formula & symmetry & system & method & remark & calculated band gap [eV] & expt. \\
\hline
ordered In₂S₁.₅Se₁.₅ & P2/m, No. 10 & biaxially strained by -1.5% in the (001) plane & PBE+D3(BJ) & doubtful: the gap is so narrow that the bands may be crossed or inverted & 0.1 & - \\
NbZr3C2Ge2 & Cmm2 & - & TPSS & - & 0.0 & - \\
ordered Sn₀.₂₅Si₀.₇₅O₂ & C2/m, No. 12 & - & PBE & - & 3.1 & - \\
Pd2AuIn & Fm-3m & at 5 GPa & LDA & - & 0.0 & - \\
BaSrTiPbO₆ & Pmm2, No. 25 & biaxially strained by +1.6% in the (001) plane & r2SCAN & - & 1.5 & - \\
C₂Si & P3m1, No. 156 & biaxially strained by -3.6% in the (0001) plane & GW (G0W0@PBE) & - & 1.7 & - \\
6H-zinc sulfide & P6₃mc, No. 186 & biaxially strained by -1.6% in the (0001) plane & LDA & - & 2.4 & unstrained ZnS (6H, P63mc): band gap = 3.84 eV \\
MgO & Fm-3m & +1.2% biaxial strain in the (111) plane & GW (G0W0@PBE) & - & 6.6 & unstrained MgO (rock salt, Fm-3m): band gap = 7.7 eV \\
ScAlO₃ (scandium aluminate) & C2/m, No. 12 & - & LDA & - & 4.0 & - \\
Na3LiS4 & P-3m1 & +1.2% biaxial strain in the (0001) plane & HSE06@PBE & - & 2.4 & - \\
ZnCdIn₄O₈ & F-43m, No. 216 & - & HSE06@PBE & - & 2.4 & - \\
BaCaTi₂O₆ & P4/mmm, No. 123 & - & r2SCAN & - & 2.2 & - \\